Calculated properties

At the r²SCAN on HSE06 geometries level, Nb on Si's site in diamond cubic Si (Fd-3m) (charge 0, spin 1/2, about D2d symmetry, nucleus: Si with 4 Si at 2.35 to 2.36 Å, 4.5 Å from the atom with the most spin, mean of 4 alike) (remark: the isotropic part lacks core polarization) shows an isotropic ²⁹Si hyperfine coupling a of 1.47 MHz and an axial ²⁹Si hyperfine coupling b (A∥ = a + 2b) of 0.15 MHz.
According to HSE, a chlorine substitutional on carbon (ClC) in 4H-silicon carbide (4H polytype, charge +2, spin 1/2, on the hexagonal site of C, about Cs symmetry, nucleus: Si with 4 C at 1.89 to 1.91 Å and 1 Si at 2.63 Å, 2.63 Å from the atom with the most spin) (remark: rough, as it's sensitive to the k-mesh; the isotropic part lacks core polarization) has an isotropic ²⁹Si hyperfine coupling a of -1.48 MHz and an axial ²⁹Si hyperfine coupling b (A∥ = a + 2b) of -1.25 MHz.